DFT results

compound  system  functional  remark  binding energy per pair of adjacent layers [meV/Å^2]  potential step ΔV (upper minus lower vacuum) [mV]  P_2D (out of plane, positive upward) [pC/m]
4-layer GaS in the AbbA-BaaB-AccA-CaaC stacking order  sites lettered from the bottom, anions in capitals  r2SCAN+rVV10  not checked against measurements  15.60  -10.2  -0.090